Simulation summary

At the PBEsol level, a (1 0 0) slab of Sr2MgB2O6 in C2/m (12.0 Å film) (remark: doubtful: it includes the strain energy of another functional's geometry) shows a surface energy of 1.0 J m⁻².
According to r2SCAN, a (1 1 0) slab of TiGeSi in Fdd2 (8.5 Å film) has an average DOS within approximately ±0.2 eV of the Fermi level of 0.466 states/eV per atom.
At the PBE level, a (1 1 0) slab of NiCu3 in Pmmm (6.1 Å film) shows a work function of 4.8 eV.
According to PBE, a (1 0 0) slab of t-ZrO2 (7.2 Å film) has an electron affinity (EA) of 2.3 eV. Experimentally, ZrO2 (phase not stated) has an electron affinity of 2.5 eV.